Relaxed structures from a DFT study of interstitial O near the interface of amorphous Al2O3 on amorphous InGa3Zn2O8

They can include metastable forms and reference structures, such as a clean host or a free molecule. Learned potentials proposed many of the starting structures, and made any amorphous part.

A periodic cell (Al52Ga30In10O159Zn20), relaxed in r2SCAN:
271
Lattice="11 0 0 0 11 0 0 0 25.3497" pbc="T T T"
Ga 8.373 3.883 0.23
O 7.889 9.374 0.246
O 0.307 9.908 0.295
In 2.528 3.902 0.428
Zn 7.609 0.343 0.694
Zn 3.621 0.678 0.688
O 5.657 7.19 0.772
Ga 9.612 9.082 0.935
Ga 5.56 5.225 0.957
Ga 3.433 7.333 1.013
O 8.954 5.447 1.145
O 5.801 3.179 1.207
O 3.703 5.467 1.15
In 10.976 6.185 1.216
O 1.518 7.718 1.198
O 8.989 2.796 1.615
O 2.995 2.296 1.677
Zn 10.936 2.878 1.693
O 3.314 10.105 1.739
O 0.386 0.999 1.78
Zn 1.469 9.694 1.913
O 6.299 0.34 2.133
O 9.028 10.553 2.139
O 0.777 4.487 2.321
O 9.886 7.776 2.327
Ga 6.036 2.068 2.614
O 6.032 5.475 2.795
Zn 8.32 6.347 2.78
O 3.947 7.812 2.771
O 7.303 7.959 3.133
Ga 10.329 0.372 3.176
Zn 8.696 3.583 3.31
Ga 5.646 7.265 3.276
In 7.32 9.993 3.403
Ga 2.809 2.004 3.457
Ga 3.876 9.858 3.465
O 0.405 9.817 3.616
O 4.646 2.516 3.858
Zn 4.799 4.547 3.903
O 1.015 6.753 3.916
O 7.269 2.373 3.967
Ga 10.735 8.062 3.953
O 2.865 0.339 4.13
Ga 1.272 4.845 4.061
O 9.985 1.821 4.316
O 8.731 5.166 4.311
Zn 2.874 7.147 4.371
O 5.476 9.79 4.351
O 1.724 2.954 4.56
O 3.124 5.194 4.66
O 8.637 10.614 4.943
O 5.187 7.196 5.12
O 3.072 8.919 5.062
Zn 1.672 10.273 5.154
Ga 8.287 1.447 5.264
Ga 5.492 2.397 5.558
O 5.91 4.219 5.621
O 9.995 7.927 5.606
Zn 10.701 2.933 5.846
O 0.519 4.727 5.808
Ga 4.841 8.88 5.968
O 6.641 1.126 6.191
In 7.807 4.954 6.209
Zn 4.811 5.851 6.382
O 8.779 2.793 6.548
In 2.452 3.893 6.483
Zn 10.754 6.327 6.624
In 8.883 9.342 6.613
O 4.014 2.447 6.692
O 0.597 10.28 6.686
O 6.82 8.987 7.006
O 4.562 10.476 6.984
O 0.967 2.562 7.473
O 9.173 5.726 7.488
O 6.302 5.969 7.64
O 1.23 7.119 7.612
Ga 6.351 10.779 7.559
Zn 1.46 0.672 7.672
O 3.615 5.128 7.712
O 4.186 8.043 7.797
Ga 0.785 8.836 7.875
O 8.321 10.991 8.047
Ga 4.383 1.954 8.409
In 7.997 2.214 8.499
O 9.959 8.888 8.473
Ga 3.822 9.778 8.579
Zn 2.865 6.73 8.681
O 3.082 0.761 8.814
O 6.045 1.265 8.758
In 6.124 7.764 8.787
Ga 5.441 4.818 8.943
O 10.796 0.557 9.044
O 2.014 9.517 9.036
O 7.115 3.996 9.135
Ga 0.404 2.977 9.211
Zn 8.748 5.139 9.269
O 9.637 3.242 9.513
O 5.559 9.777 9.483
O 4.451 3.325 9.636
Ga 9.261 10.692 9.683
O 1.678 4.131 9.835
Ga 9.486 7.842 9.936
O 4.871 6.29 9.956
O 7.772 7.215 9.954
O 0.485 1.267 10.147
O 10.163 6.221 10.309
Zn 2.097 0.112 10.395
O 8.178 1.004 10.522
Zn 6.206 0.322 10.566
O 2.29 6.985 10.727
Ga 3.095 3.415 10.852
O 9.68 9.414 11.007
In 0.834 5.511 11.233
O 3.134 9.864 11.393
O 2.537 1.835 11.608
In 9.187 2.581 11.633
Ga 4.312 6.454 11.73
Zn 7.725 6.288 11.76
O 0.018 3.584 11.986
Ga 2.237 8.41 11.968
O 5.324 1.076 12.091
O 8.24 4.473 12.137
O 3.512 4.734 12.076
O 5.996 6.981 12.37
Zn 3.713 0.224 12.648
Ga 1.09 1.595 12.806
O 10.306 1.126 12.854
Ga 9.806 9.081 12.873
O 8.461 7.811 12.989
O 0.622 8.358 12.99
O 3.473 7.531 13.061
O 0.66 5.679 13.329
Ga 6.208 1.913 13.423
O 1.96 0.089 13.516
Ga 6.701 8.266 13.533
O 8.049 2.145 13.615
O 6.008 3.722 13.668
Al 0.087 4.081 13.713
Al 7.854 4.112 13.828
Zn 4.133 4.189 13.782
O 6.569 10.065 13.775
O 1.309 2.871 14.083
Al 0.739 7.106 14.302
O 9.716 10.039 14.438
Ga 9.468 0.97 14.595
O 9.567 4.056 14.601
O 7.517 5.631 14.785
Al 3.763 7.54 14.881
O 4.223 5.738 15.047
O 5.535 1.392 15.121
O 5.79 7.641 15.103
O 3.401 9.358 15.113
Al 2.029 10.515 15.161
O 2.108 6.838 15.321
O 10.355 7.323 15.332
Al 6.504 10.872 15.314
O 3.324 3.459 15.511
Al 5.905 5.812 15.63
Al 8.796 6.525 15.725
O 8.097 0.4 15.913
O 10.575 1.928 15.905
Al 1.49 2.543 15.853
Al 2.577 5.159 15.897
Al 9.977 9.03 15.966
O 0.708 9.694 16.049
O 2.34 0.994 16.05
O 0.885 4.31 16.107
O 8.299 8.246 16.099
Al 4.825 2.727 16.176
Al 9.891 3.605 16.4
O 5.87 4.147 16.482
O 5.786 9.839 16.522
Al 6.631 8.244 16.745
Al 4.118 9.418 16.753
O 9.053 5.216 16.928
O 8.173 2.899 16.95
O 4.111 7.699 17.011
O 6.744 6.401 17.18
Al 7.391 4.444 17.367
Al 8.062 1.241 17.482
O 2.721 5.341 17.638
O 4.4 1.974 17.672
O 2.96 10.239 17.668
O 1.638 2.565 17.814
Al 1.209 9.656 17.785
Al 2.773 1.063 17.938
O 10.274 9.146 18.107
O 10.397 3.493 18.225
Al 2.96 7.017 18.162
O 1.494 7.992 18.241
O 6.633 0.646 18.333
Al 1.272 4.376 18.257
O 9.454 0.845 18.499
O 6.938 8.57 18.47
O 0.98 0.232 18.608
Al 0.018 1.836 18.568
O 0.213 5.769 18.575
Al 7.346 6.866 18.937
Al 9.566 5.088 18.964
Al 10.848 7.465 18.962
O 7.609 4.809 19.087
O 9.09 6.899 19.097
Al 5.236 1.587 19.22
Al 6.48 10.097 19.391
Al 9.557 10.275 19.357
O 3.5 0.968 19.685
O 4.828 9.383 19.663
O 3.558 6.846 19.793
O 1.965 4.28 20.045
O 6.066 2.942 20.132
O 6.059 6.471 20.097
O 8.061 10.097 20.237
O 0.562 1.914 20.281
Al 1.084 0.169 20.497
Al 6.244 4.729 20.528
O 5.822 0.493 20.63
O 2.208 9.762 20.602
O 9.885 4.729 20.684
O 0.29 7.519 20.683
Al 5.006 7.859 20.652
Al 3.881 10.5 20.687
Al 3.031 5.513 20.802
O 10.538 10.34 20.79
Al 1.413 3.069 21.232
O 4.463 4.629 21.386
Al 6.671 1.849 21.485
Al 0.149 5.846 21.543
Al 1.836 8.166 21.541
O 6.348 8.602 21.638
O 1.906 6.267 21.931
O 3.696 8.22 21.907
Al 7.712 9.586 21.903
O 8.353 2.362 21.971
O 7.284 4.901 22.036
Al 8.972 4.233 22.15
O 1.114 0.408 22.295
O 2.784 2.469 22.25
O 0.518 4.001 22.398
O 4.021 10.948 22.493
Al 10.73 10.188 22.608
Al 4.223 3.421 22.663
O 9.199 9.069 22.732
O 5.721 2.491 22.844
O 9.882 6.047 22.78
O 7.21 0.113 22.865
O 0.921 8.838 23.049
Al 2.587 0.846 23.055
Al 8.549 1.377 23.46
Al 6.668 5.777 23.458
O 5.093 6.398 23.473
Al 4.309 7.923 23.503
Al 5.48 10.809 23.537
Al 9.336 7.485 23.556
O 10.043 0.487 23.894
O 9.338 3.772 23.943
Al 0.104 3.975 24.071
O 7.671 7.12 24.057
O 5.476 9.153 24.175
O 4.113 3.504 24.426
O 2.175 0.575 24.712
O 2.979 8.03 24.656
Al 5.769 2.613 24.766
O 6.705 4.577 24.829
Al 1.152 8.402 24.791
O 5.18 0.886 24.895
O 7.603 1.937 24.863
O 0.991 5.176 24.992
O 10.357 7.716 24.994
O 0.568 2.608 25.096
Al 6.673 8.201 25.091
Al 0.468 0.763 25.249

A periodic cell (Al52Ga30In10O159Zn20), relaxed in r2SCAN:
271
Lattice="11 0 0 0 11 0 0 0 25.3497" pbc="T T T"
Ga 8.357 3.894 0.222
O 7.851 9.365 0.222
O 0.272 9.893 0.274
In 2.505 3.89 0.422
Zn 7.531 0.317 0.709
Zn 3.598 0.675 0.681
O 5.614 7.178 0.752
Ga 9.57 9.08 0.923
Ga 5.532 5.22 0.964
Ga 3.412 7.321 1.007
O 5.768 3.183 1.205
O 3.672 5.454 1.158
O 8.922 5.455 1.166
O 1.494 7.712 1.2
In 10.958 6.177 1.252
O 8.976 2.817 1.604
O 0.348 0.978 1.746
O 2.976 2.287 1.678
Zn 10.92 2.862 1.687
O 3.276 10.105 1.733
Zn 1.428 9.694 1.892
O 8.957 10.542 2.131
O 6.248 0.347 2.187
O 0.762 4.46 2.335
O 9.845 7.787 2.328
Ga 6.013 2.093 2.623
O 5.987 5.493 2.808
Zn 8.283 6.405 2.775
O 3.903 7.812 2.775
Ga 10.268 0.37 3.132
O 7.236 7.993 3.123
Zn 8.674 3.69 3.256
Ga 5.596 7.277 3.311
Ga 2.796 2.011 3.459
Ga 3.828 9.864 3.455
In 7.26 10.009 3.478
O 0.352 9.822 3.584
O 4.623 2.54 3.874
O 7.266 2.464 3.922
Zn 4.748 4.576 3.915
O 0.93 6.712 3.888
Ga 10.686 8.064 3.963
O 2.837 0.345 4.136
Ga 1.251 4.808 4.086
O 9.987 1.848 4.243
O 8.713 5.239 4.31
Zn 2.78 7.128 4.329
O 5.39 9.775 4.411
O 1.726 2.944 4.58
O 3.086 5.202 4.696
O 8.629 10.689 4.932
O 2.919 8.913 5.029
O 5.113 7.222 5.145
Zn 1.561 10.337 5.107
Ga 8.289 1.535 5.188
Ga 5.445 2.462 5.579
O 5.9 4.259 5.631
O 10.014 8.003 5.642
Zn 10.727 2.863 5.79
O 0.509 4.688 5.839
Ga 4.575 8.845 5.978
O 6.627 1.165 6.104
In 7.82 4.982 6.224
Zn 4.816 5.86 6.402
O 8.759 2.862 6.479
In 2.405 3.877 6.579
Zn 10.755 6.328 6.598
In 9.114 9.587 6.693
O 0.534 10.287 6.68
O 4.011 2.432 6.761
O 4.487 10.448 6.996
O 7.069 9.188 7.196
O 0.922 2.352 7.35
Ga 6.267 10.821 7.352
O 9.19 5.771 7.498
O 1.349 7.071 7.452
O 6.328 6.042 7.639
Zn 1.625 0.532 7.697
O 3.709 5.054 7.752
O 4.189 8.042 7.791
Ga 0.843 8.748 7.77
O 8.866 0.26 8.086
In 8.016 2.203 8.446
Ga 4.445 1.953 8.478
O 10.104 8.854 8.484
O 6.119 1.16 8.687
Zn 2.839 6.617 8.723
Ga 3.852 9.775 8.693
In 6.158 7.846 8.756
O 3.163 0.765 8.936
Ga 5.475 4.854 8.928
O 2.009 9.599 8.863
O 7.159 4.014 9.02
Ga 0.297 2.594 9.088
O 1.315 4.762 9.212
Zn 8.839 5.09 9.237
O 9.648 3.189 9.5
O 5.467 9.713 9.64
O 4.629 3.29 9.729
O 1.859 3.448 9.661
O 0.225 0.832 9.767
Ga 9.573 10.916 9.797
Ga 9.438 7.951 9.925
O 4.844 6.299 9.965
O 7.704 7.456 10.036
Zn 1.905 0.061 10.374
O 9.924 6.274 10.465
Zn 6.301 0.238 10.558
O 8.203 0.999 10.574
O 2.09 7.028 10.641
Ga 3.274 3.271 10.947
O 9.805 9.484 11.017
In 0.71 5.533 11.152
O 3.012 9.833 11.314
O 2.527 1.732 11.599
In 9.185 2.589 11.637
Zn 7.907 6.316 11.72
Ga 4.48 6.392 11.77
O 0.064 3.597 11.895
Ga 2.226 8.338 11.94
O 5.332 1.051 12.048
O 8.251 4.443 12.131
O 3.534 4.701 12.061
O 6.127 6.866 12.433
Zn 3.716 0.149 12.541
O 10.335 1.146 12.833
Ga 1.13 1.538 12.844
Ga 9.875 9.105 12.864
O 3.543 7.497 12.984
O 8.54 7.828 12.998
O 0.662 8.355 13.032
O 0.628 5.68 13.285
Ga 6.213 1.87 13.4
O 1.992 0.041 13.521
Ga 6.774 8.234 13.539
O 8.055 2.114 13.622
O 6.015 3.685 13.643
Al 0.096 4.067 13.639
Al 7.859 4.09 13.82
Zn 4.147 4.162 13.789
O 6.586 10.035 13.764
O 1.322 2.875 14.059
Al 0.731 7.075 14.301
O 9.748 10.05 14.437
Ga 9.469 0.965 14.589
O 9.594 4.023 14.566
O 7.541 5.604 14.786
Al 3.789 7.511 14.83
O 4.248 5.717 15.027
O 5.545 1.366 15.106
O 5.808 7.622 15.092
O 3.416 9.31 15.098
Al 2.053 10.479 15.165
O 2.135 6.8 15.269
Al 6.513 10.847 15.302
O 10.372 7.302 15.36
O 3.335 3.44 15.503
Al 5.925 5.796 15.621
Al 8.806 6.513 15.735
Al 1.497 2.527 15.841
O 8.102 0.374 15.909
O 10.593 1.911 15.887
Al 2.593 5.139 15.891
O 2.348 0.977 16.033
Al 9.99 9.021 15.961
O 0.724 9.671 16.049
O 0.902 4.291 16.119
O 8.305 8.24 16.081
Al 4.84 2.701 16.165
Al 9.912 3.588 16.379
O 5.883 4.127 16.467
O 5.791 9.82 16.514
Al 6.639 8.227 16.737
Al 4.128 9.378 16.741
O 8.187 2.874 16.93
O 9.068 5.188 16.916
O 4.136 7.666 17.02
O 6.769 6.384 17.166
Al 7.406 4.416 17.353
Al 8.067 1.219 17.474
O 2.734 5.323 17.631
O 2.968 10.217 17.641
O 4.409 1.955 17.661
O 1.646 2.54 17.807
Al 1.218 9.633 17.782
Al 2.78 1.042 17.924
O 10.279 9.124 18.101
O 10.403 3.469 18.214
Al 1.277 4.355 18.239
Al 2.973 6.996 18.162
O 1.504 7.968 18.233
O 6.638 0.628 18.329
O 9.46 0.821 18.488
O 6.944 8.55 18.462
O 0.989 0.21 18.601
Al 0.025 1.814 18.559
O 0.218 5.747 18.568
Al 7.349 6.843 18.928
Al 10.853 7.442 18.949
Al 9.572 5.062 18.954
O 7.611 4.784 19.074
O 9.094 6.874 19.081
Al 5.239 1.566 19.212
Al 9.553 10.251 19.349
Al 6.479 10.076 19.382
O 3.506 0.944 19.67
O 4.828 9.361 19.658
O 3.559 6.824 19.796
O 1.959 4.262 20.038
O 6.061 2.921 20.129
O 6.058 6.449 20.084
O 8.058 10.078 20.233
O 0.557 1.893 20.274
Al 1.078 0.149 20.491
Al 6.238 4.709 20.518
O 5.819 0.472 20.625
Al 5.003 7.837 20.65
O 2.204 9.746 20.593
O 9.879 4.708 20.678
O 0.287 7.501 20.671
Al 3.88 10.48 20.681
Al 3.023 5.492 20.799
O 10.534 10.317 20.781
Al 1.398 3.056 21.226
O 4.456 4.607 21.38
Al 6.66 1.83 21.485
Al 0.14 5.832 21.536
Al 1.827 8.149 21.535
O 6.345 8.576 21.634
O 1.898 6.25 21.927
O 3.686 8.211 21.899
Al 7.7 9.569 21.899
O 8.339 2.346 21.979
O 7.272 4.884 22.03
Al 8.96 4.219 22.145
O 2.769 2.452 22.241
O 1.102 0.385 22.289
O 0.509 3.991 22.397
O 4.011 10.94 22.487
Al 10.717 10.169 22.599
Al 4.208 3.4 22.657
O 9.187 9.054 22.729
O 5.705 2.469 22.844
O 9.869 6.038 22.768
O 7.193 0.094 22.864
Al 2.572 0.831 23.047
O 0.903 8.815 23.041
Al 6.648 5.761 23.448
Al 8.525 1.354 23.467
O 5.073 6.383 23.456
Al 4.282 7.904 23.498
Al 5.463 10.796 23.536
Al 9.318 7.469 23.554
O 10.029 0.477 23.88
O 9.322 3.775 23.942
Al 0.088 3.976 24.07
O 7.65 7.102 24.052
O 5.446 9.137 24.165
O 4.092 3.485 24.421
O 2.949 8.006 24.65
O 2.158 0.561 24.704
Al 5.754 2.602 24.765
O 6.684 4.568 24.827
Al 1.119 8.378 24.786
O 5.176 0.866 24.907
O 7.58 1.918 24.87
O 0.961 5.174 25.007
O 10.329 7.696 24.998
O 0.561 2.602 25.082
Al 6.643 8.183 25.077
Al 0.444 0.752 25.225

A periodic cell (Al52Ga30In10O159Zn20, charge -2), relaxed in r2SCAN:
271
Lattice="11 0 0 0 11 0 0 0 25.3497" pbc="T T T"
Ga 8.373 3.886 0.242
O 7.877 9.354 0.243
O 0.293 9.884 0.283
In 2.513 3.874 0.465
Zn 7.619 0.329 0.714
Zn 3.611 0.648 0.693
O 5.616 7.175 0.756
Ga 9.599 9.055 0.944
Ga 5.54 5.21 0.98
Ga 3.432 7.324 1.019
O 5.78 3.161 1.216
O 8.968 5.437 1.174
O 3.684 5.451 1.154
O 1.51 7.705 1.204
In 0.002 6.155 1.274
O 9.002 2.791 1.607
O 2.997 2.256 1.698
Zn 10.945 2.823 1.725
O 3.313 10.045 1.706
O 0.368 0.94 1.793
Zn 1.45 9.715 1.91
O 6.299 0.324 2.149
O 9.024 10.535 2.128
O 0.819 4.417 2.339
O 9.892 7.763 2.343
Ga 6.067 2.062 2.63
O 6.021 5.466 2.807
Zn 8.321 6.343 2.804
O 3.938 7.771 2.793
O 7.292 7.951 3.082
Ga 10.303 0.331 3.229
Zn 8.757 3.603 3.313
Ga 5.645 7.253 3.329
Ga 3.869 9.78 3.438
In 7.322 9.978 3.43
Ga 2.861 1.972 3.488
O 0.419 9.787 3.625
O 7.348 2.379 3.91
O 4.688 2.474 3.892
O 0.999 6.669 3.874
Zn 4.832 4.52 3.963
Ga 10.766 8.022 3.965
O 2.897 0.28 4.1
Ga 1.319 4.746 4.104
O 10.046 1.839 4.334
O 8.736 5.179 4.331
O 5.469 9.677 4.322
Zn 2.842 7.087 4.39
O 1.8 2.898 4.617
O 3.144 5.168 4.672
O 8.737 10.625 4.868
O 3.046 8.867 5.061
Ga 8.321 1.461 5.231
O 5.224 7.139 5.16
Zn 1.69 10.282 5.163
Ga 5.477 2.347 5.627
O 5.944 4.156 5.638
O 10.056 7.915 5.627
O 0.537 4.656 5.828
Zn 10.717 2.874 6.008
Ga 4.793 8.816 5.974
O 6.666 1.03 6.064
In 7.836 4.919 6.252
Zn 4.833 5.792 6.436
O 8.766 2.792 6.542
In 2.43 3.829 6.636
Zn 10.787 6.27 6.636
In 9.057 9.428 6.627
O 0.599 10.264 6.682
O 4.048 2.408 6.787
O 4.632 10.429 6.945
O 7.008 9 7.018
O 9.231 5.668 7.515
O 1.34 7.056 7.488
Ga 6.429 10.744 7.494
O 0.999 2.498 7.576
O 3.634 5.097 7.741
O 6.357 5.876 7.66
Zn 1.462 0.621 7.756
O 4.285 8.006 7.757
Ga 0.871 8.754 7.795
O 8.57 0.067 7.986
Ga 4.447 1.908 8.516
In 8.11 2.186 8.538
O 10.101 8.893 8.494
Ga 3.914 9.78 8.587
O 6.155 1.22 8.679
Zn 2.935 6.72 8.687
In 6.236 7.723 8.742
O 3.181 0.659 8.869
O 2.114 9.413 8.928
Ga 5.558 4.758 9.057
O 7.254 3.971 9.226
Zn 8.998 5.038 9.324
O 0.189 0.645 9.425
O 5.658 9.711 9.421
Ga 0.579 2.655 9.557
O 9.78 3.124 9.552
Ga 9.575 10.766 9.632
O 4.532 3.276 9.736
O 1.788 4.06 9.841
O 4.954 6.279 9.947
O 7.866 7.236 9.945
Ga 9.584 7.841 9.955
O 10.325 6.232 10.282
Zn 1.855 10.955 10.306
Zn 6.44 0.158 10.504
O 8.308 0.947 10.451
O 2.363 7.096 10.684
O 9.779 9.424 10.994
O 1.761 1.838 11.07
Ga 3.176 3.271 11.053
In 1.025 5.471 11.206
O 3.073 9.948 11.356
In 9.061 2.599 11.652
Zn 7.702 6.315 11.718
Ga 4.273 6.508 11.695
O 10.893 3.645 11.941
O 5.606 0.718 12.049
O 3.301 4.921 12.021
Ga 2.24 8.478 11.986
O 8.17 4.512 12.127
O 5.974 7.014 12.331
Zn 3.727 0.384 12.506
O 3.847 2.414 12.633
O 10.208 1.15 12.834
Ga 0.997 1.606 12.775
Ga 9.79 9.105 12.851
O 8.469 7.806 12.963
O 0.627 8.402 13.009
O 3.468 7.598 13.06
Ga 5.882 2.067 13.238
O 0.629 5.702 13.303
O 1.917 0.147 13.451
Ga 6.695 8.242 13.522
O 7.9 2.195 13.564
Al 10.986 4.121 13.634
O 5.944 3.859 13.706
Zn 3.941 4.107 13.694
Al 7.77 4.112 13.814
O 6.645 9.996 13.822
O 1.203 2.909 14.047
Al 0.71 7.118 14.28
O 9.675 10.071 14.413
Ga 9.35 1.022 14.55
O 9.511 4.082 14.593
O 7.491 5.652 14.787
Al 3.722 7.546 14.865
O 5.453 1.435 15.041
O 4.147 5.728 15.024
O 5.731 7.622 15.086
O 3.324 9.375 15.097
Al 1.963 10.545 15.086
Al 6.445 10.938 15.24
O 2.061 6.858 15.326
O 10.321 7.338 15.31
O 3.215 3.468 15.569
Al 5.844 5.777 15.563
Al 8.767 6.536 15.708
Al 1.448 2.57 15.819
O 8.034 0.448 15.89
O 10.509 1.947 15.894
Al 2.543 5.177 15.895
Al 9.929 9.049 15.906
O 2.265 0.996 16.033
O 0.659 9.716 16.029
Al 4.762 2.736 16.126
O 8.263 8.251 16.093
O 0.829 4.326 16.165
Al 9.856 3.626 16.385
O 5.81 4.15 16.481
O 5.737 9.883 16.474
Al 6.566 8.261 16.69
Al 4.068 9.461 16.708
O 9.021 5.241 16.933
O 8.131 2.934 16.957
O 4.078 7.745 17.01
O 6.689 6.402 17.163
Al 7.337 4.48 17.343
Al 8.029 1.269 17.459
O 4.371 1.971 17.642
O 2.679 5.374 17.642
O 2.93 10.26 17.677
O 1.593 2.562 17.821
Al 1.17 9.675 17.756
Al 2.737 1.08 17.909
Al 2.929 7.049 18.15
O 10.241 9.158 18.124
O 10.353 3.506 18.232
Al 1.215 4.392 18.21
O 1.459 8.017 18.24
O 6.607 0.665 18.329
O 6.88 8.59 18.427
O 9.409 0.859 18.5
O 0.932 0.231 18.617
Al 10.983 1.849 18.561
O 0.171 5.79 18.587
Al 9.521 5.104 18.948
Al 7.298 6.889 18.894
Al 10.805 7.491 18.953
O 7.566 4.826 19.077
O 9.041 6.918 19.101
Al 5.206 1.608 19.195
Al 6.451 10.114 19.353
Al 9.523 10.288 19.353
O 3.475 0.992 19.676
O 4.814 9.399 19.694
O 3.523 6.866 19.789
O 1.924 4.286 20.035
O 6.031 2.964 20.122
O 6.031 6.493 20.089
O 8.02 10.074 20.228
O 0.523 1.916 20.286
Al 1.045 0.173 20.495
Al 6.229 4.752 20.511
O 5.799 0.519 20.625
O 2.187 9.778 20.615
O 9.848 4.739 20.675
O 0.257 7.54 20.678
Al 4.976 7.869 20.661
Al 3.857 10.532 20.678
Al 2.995 5.516 20.777
O 10.493 10.353 20.801
Al 1.38 3.078 21.222
O 4.427 4.638 21.38
Al 6.636 1.88 21.47
Al 0.11 5.862 21.514
Al 1.812 8.168 21.536
O 6.311 8.581 21.684
O 1.866 6.262 21.914
O 3.663 8.205 21.919
Al 7.681 9.568 21.897
O 8.322 2.357 21.982
O 7.263 4.9 22.035
Al 8.961 4.244 22.156
O 1.085 0.406 22.302
O 2.753 2.477 22.253
O 0.472 3.986 22.401
O 3.999 10.955 22.492
Al 10.703 10.178 22.611
Al 4.194 3.433 22.667
O 9.172 9.056 22.733
O 5.696 2.505 22.845
O 9.854 6.053 22.765
O 7.186 0.086 22.874
Al 2.56 0.849 23.055
O 0.896 8.828 23.051
Al 8.507 1.345 23.456
Al 6.649 5.763 23.467
O 5.072 6.375 23.47
Al 4.29 7.902 23.505
Al 5.457 10.791 23.535
Al 9.315 7.478 23.568
O 10.011 0.47 23.897
O 9.32 3.789 23.953
Al 0.09 3.954 24.083
O 7.65 7.105 24.072
O 5.442 9.141 24.192
O 4.087 3.491 24.435
O 2.159 0.564 24.715
O 2.955 7.998 24.653
Al 5.749 2.6 24.773
O 6.696 4.57 24.847
Al 1.132 8.375 24.794
O 5.16 0.874 24.89
O 7.583 1.919 24.867
O 0.975 5.148 25.015
O 10.342 7.689 25.004
O 0.545 2.58 25.104
Al 6.649 8.191 25.099
Al 0.446 0.738 25.254
